When Sn substituting for S in stannite Cu2ZnGeS4 [I-42m] (25% Sn) is calculated with r2SCAN+rVV10, the calculated energy gap between occupied and unoccupied states is 0.000 eV.
We ran BLYP on the (100) surface of LaCoN3 [P-1] (12.1 Å film) and found that its electron affinity (EA) is 2.03 eV.